According to r²SCAN+D3(BJ), a neutral oxygen-site vacancy in Ag2PdO2 [No. 12] (35-atom cell, from the pure elements) (remark: doubtful: it includes the strain energy of another functional's geometry) has a ΔEf of 1.83 eV.

According to MACE-MPA-0 (machine-learned potential), a neutral In vacancy (site 3 of 5) in In5Ga2P3As4 [Cm] (42-atom cell, from the pure elements) has a ΔEf of 2.90 eV.

At the AM05 level, a neutral Se-on-Mg antisite in MgCdZnSe3 [Cm] (36-atom cell, from the pure elements) (remark: doubtful: it includes the strain energy of another functional's geometry) shows a ΔEf of 3.75 eV.

At the PBEsol level, a neutral germanium-site vacancy in Heusler LiNi2Ge (32-atom cell, from the pure elements) shows a ΔEf of 3.55 eV.

According to MS-PBEl, a neutral O interstitial in ScBiSe [P4/nmm] (24-atom cell, from the pure elements) (remark: doubtful: it includes the strain energy of another functional's geometry) has a ΔEf of -3.53 eV.

At the PBEsol level, a neutral Mo vacancy (site 2 of 3) in V4Mo5 [C2/m] (36-atom cell, V-rich) shows a ΔEf of 3.71 eV.

According to r²SCAN+rVV10, a neutral Fe-on-Rh antisite in Fe4RhPt [F-43m] (24-atom cell, from the pure elements) (remark: doubtful: it includes the strain energy of another functional's geometry) has a ΔEf of 0.69 eV.

At the HSE06 level, a neutral molybdenum-site vacancy (site 1 of 4) in TaMo15 [No. 221] (32-atom cell, Ta-rich) (remark: doubtful: it includes the strain energy of another functional's geometry) shows a ΔEf of 4.32 eV.

According to r2SCAN, a neutral Cu-on-La antisite in BaLa4FeCu4O13 [P4/m] (46-atom cell, from the pure elements) (remark: doubtful) has a ΔEf of 9.03 eV.

According to LDA, a neutral sulfur-site vacancy in Zr2PdS4 [No. 141] (28-atom cell, from the pure elements) (remark: doubtful: it includes the strain energy of another functional's geometry) has a ΔEf of 4.23 eV.

According to LDA, neutral interstitial lithium in trigonal Te (27-atom cell, from the pure elements) (remark: doubtful: it includes the strain energy of another functional's geometry) has a ΔEf of -0.86 eV.

According to TM, a neutral barium-site vacancy (14-fold site) in Ba3In5 [No. 194] (32-atom cell, Ba-rich) (remark: doubtful: it includes the strain energy of another functional's geometry) has a ΔEf of 2.50 eV.

According to MACE-MPA-0 (machine-learned potential), a neutral iodine-site vacancy in Sr2CuO2ClI [No. 107] (35-atom cell, from the pure elements) has a ΔEf of 1.80 eV.

According to PBEsol, a neutral Sr vacancy in Sr2NiH5 [I4mm] (32-atom cell, from the pure elements) has a ΔEf of 2.06 eV.

According to SevenNet-l3i5 (machine-learned potential), a neutral silicon-site vacancy (site 10 of 11) in GeSi15 [No. 25] (32-atom cell, Ge-rich) has a ΔEf of 2.41 eV.

According to PET-OMat-S (machine-learned potential), neutral niobium on the nickel site in NbNi2Si2 [No. 139] (25-atom cell, from the pure elements) has a ΔEf of 2.61 eV.